Relaxed structures from a DFT study of the reaction Ni(CH2CHCH2)2* → Ni(CH2CHCH2)(CH2CHCH)* + H* on Ni-terminated δ-Ni2Si(100) (axes b < a < c) precovered with 5.7 Cl per nm²

They can include metastable forms and reference structures, such as a clean host or a free molecule. Learned potentials proposed many of the starting structures, and made any amorphous part.

A slab (Cl6Ni48Si24), relaxed in rev-vdW-DF2 with the first 32 atoms held:
78
Lattice="10.2355 0 0 -0.551 10.2207 0 0 0 25" pbc="T T F"
Ni 0.311 1.679 6
Ni 7.85 4.234 6
Ni 5.154 6.789 6
Ni 2.457 9.344 6
Ni 4.737 0.949 6.646
Ni 2.041 3.504 6.646
Ni 9.58 6.059 6.646
Ni 6.883 8.614 6.646
Si 9.008 0.055 6.872
Si 6.311 2.61 6.872
Si 3.615 5.165 6.872
Si 0.918 7.72 6.872
Si 2.542 1.332 7.232
Si -0.155 3.887 7.232
Si 7.384 6.443 7.232
Si 4.687 8.998 7.232
Ni 8.507 2.226 7.459
Ni 5.81 4.782 7.459
Ni 3.114 7.337 7.459
Ni 0.417 9.892 7.459
Ni 6.777 0.401 8.104
Ni 4.081 2.956 8.104
Ni 1.384 5.511 8.104
Ni 8.923 8.067 8.104
Ni 0.762 2.154 8.508
Ni 8.3 4.709 8.508
Ni 5.604 7.264 8.508
Ni 2.907 9.819 8.508
Ni 9.268 0.329 9.154
Ni 6.571 2.884 9.154
Ni 3.874 5.439 9.154
Ni 1.178 7.994 9.154
Si 4.992 1.208 9.302
Si 2.291 3.767 9.289
Si 9.827 6.326 9.289
Si 7.131 8.88 9.3
Si 8.745 2.487 9.763
Si 6.058 5.044 9.759
Si 3.361 7.587 9.774
Si 0.666 10.153 9.764
Ni 2.785 1.592 9.895
Ni 0.085 4.146 9.903
Ni 7.633 6.704 9.907
Ni 4.926 9.244 9.922
Ni 7.183 0.82 10.519
Ni 4.537 3.393 10.538
Ni 1.802 5.971 10.563
Ni 9.351 8.567 10.591
Ni 0.366 1.679 11.059
Ni 7.85 4.317 11.091
Ni 5.179 6.79 11.095
Ni 2.455 9.341 11.066
Ni 4.697 0.895 11.536
Ni 1.991 3.502 11.527
Ni 9.566 6.062 11.531
Ni 6.883 8.567 11.538
Si 3.569 5.107 11.903
Si 0.875 7.7 11.93
Si 8.969 0.016 12.02
Si 6.252 2.535 12
Ni 8.473 2.204 12.146
Si 2.527 1.336 12.217
Si -0.203 3.872 12.255
Si 7.353 6.404 12.273
Si 4.647 8.923 12.263
Ni 5.757 4.727 12.427
Ni 3.072 7.285 12.404
Ni 0.423 9.892 12.492
Ni 6.782 0.392 12.874
Ni 4.043 2.935 12.933
Ni 1.392 5.522 13.023
Ni 8.969 8.094 13.044
Cl 0.132 4.195 14.429
Cl 7.73 6.788 14.438
Cl 5.154 9.45 14.435
Cl 5.094 4.066 14.531
Cl 2.574 6.782 14.53
Cl -0.097 9.356 14.593
